First-principles data

According to PET-OMat-S (machine-learned potential), Ru(V)[0] in VRu4Si3 (P4/mmm) (32-atom supercell, referenced to the pure elements) has an E_form of 2.0 eV.
At the PET-OMAD-S (machine-learned potential) level, MgMoSe4 (P2/c) shows an atomic volume of 23 Å³ per atom.